We ran transition-state theory on r2SCAN+rVV10 on the reaction Mo(CO)2(NO)* + H2 → Mo(CO)(NO)(H2)* + CO on methylated amorphous SiO2 (a model of SiOCH), with 2.8 Si-CH3 and 1.4 OH per nm², carrying the product of O-H* + Mo(MeCp)(CO)2(NO) → O-Mo(CO)2(NO)* + MeCpH (10 Pa gas pressure, 1.45 nm² cell) (remark: not checked against measurements; a lower path may exist; one patch of a glass that a learned potential made; the slab may have a lower form) and found that its log10 of the net rate per site in s⁻¹, ignoring competing reactions (150 °C) is -19.4, its log10 of the net rate per site in s⁻¹, ignoring competing reactions (250 °C) is -15.0, its log10 of the net rate per site in s⁻¹, ignoring competing reactions (350 °C) is -12.0 and its log10 of the net rate per site in s⁻¹, ignoring competing reactions (450 °C) is -9.8.
When the reaction RuO4 → RuO3* + O* at a full inhibitor layer of diethyl sulfide (bound by Et2S → C2H5S* + C2H5*; 2.2 per nm²) on pristine (100) surface of TiN (1.78 nm² surface unit cell) is calculated with r2SCAN+rVV10 (remark: not checked against measurements; other bonds change too), the reaction energy (from the separated reactants to the adsorbed products) is -6.15 eV.
When the reaction Ru(cymene)(chd·H)* + H2 → Ru(chd·H)(H2)* + cymene (with the co-reactant's H-H bond parted) on a-HfO₂:OH (6.7 per nm²) with O-Ru(cymene)(chd·H)* from the O-H* + Ru(cymene)(chd) step (1.19 nm² surface unit cell) is calculated with ωB97M-V//r2SCAN+rVV10 (remark: not checked against measurements; a lower path may exist; a structure isn't fully relaxed; crowded by its periodic images; one patch of a glass that a learned potential made; the saddle may be that of another motion), the activation barrier (from the adsorbed state) is 1.45 eV and the transition-state energy (relative to the separated reactants) is 1.29 eV.
We ran r2SCAN+rVV10 on MoO2Cl2 adsorbed on a full inhibitor layer of aniline (bound by aniline + OH* → C6H6N* + H2O; 4.9 per nm²), less one molecule per cell, on hydroxylated wurtzite ZnO(0001), with 5.6 bridging OH per nm² (1.44 nm² cell) (remark: not checked against measurements; includes a rearrangement of the surface; the polar slab has an unscreened field) and found that its molecular adsorption energy (negative if bound) is -0.65 eV.
We ran transition-state theory on HSE06-D3(BJ)//r2SCAN+rVV10 on the reaction Ru(EtCp)2 → C14H17Ru* + H* (by C-H scission; Ru(EtCp)2 = bis(ethylcyclopentadienyl)ruthenium) at a full inhibitor layer of pyridine (bound by pyridine → C5H4N* + H*; 2.0 per nm²), less one molecule per cell, on Mo native oxide, modeled as a-MoO₃ with 4.1 OH/nm² (10 Pa gas pressure, 1.46 nm² cell) (remark: not checked against measurements; an unconfirmed saddle; its electronic state is in doubt; one patch of a glass that a learned potential made; the product can fall back, so it assumes a further step that takes 1 s; with estimated vibrations) and found that its log10 of the net rate per site in s⁻¹, ignoring competing reactions (150 °C) is -25.3, its log10 of the net rate per site in s⁻¹, ignoring competing reactions (250 °C) is -23.1 and its log10 of the net rate per site in s⁻¹, ignoring competing reactions (350 °C) is -21.6.
We ran r2SCAN+rVV10 on MoO2Cl2 adsorbed on rutile SnO₂(110) terminated by 4.7 terminal and 4.7 bridging OH groups per nm² (1.29 nm² surface unit cell) (remark: sensitive to the slab's thickness) and found that its change in the cell's dipole moment on adsorption (positive if its positive end points outward) is -0.66 e Å, its zero-point correction to the adsorption energy is 0.02 eV and its harmonic entropy of adsorption (250 °C, 1 bar) is -185 J/(mol K).
We ran HSE06-D3(BJ)//r2SCAN+rVV10 on the reaction [C8H11O2Si]* + Mo(CO)6 → [C8H11O2Si]Mo(CO)5* + CO at a full inhibitor layer of trimethoxy(phenyl)silane (bound by SiPh(OMe)3 + H* → SiC8H11O2* + CH4O; 1.8 per nm²), less one molecule per cell, on a-Al₂O₃ (7.2 OH/nm²) (1.11 nm² surface unit cell) (remark: not checked against measurements; one patch of a glass that a learned potential made; the slab has a lower form) and found that its transition-state energy (relative to the separated reactants) is 0.71 eV, its activation barrier (from the adsorbed state) is 1.57 eV, its reaction energy (from the separated reactants to the adsorbed products) is 0.12 eV and its reaction energy (from the separated reactants to the separated products) is 0.34 eV.
When the reaction C4H9S* → C4H8 + SH* at a full inhibitor layer of butanethiol (bound by BuSH → C4H9S* + H*; 3.6 per nm²) on bare CoSi2(111), ending in a Si-Co-Si trilayer (1.10 nm² cell) is calculated with transition-state theory on rev-vdW-DF2//r2SCAN+rVV10 (remark: r2SCAN+rVV10 missed its lab check on layers' densities and losses; a higher saddle may lie on the way; a structure isn't fully relaxed), the log10 of the rate constant of the forward reaction in s⁻¹ (250 °C) is 0.5.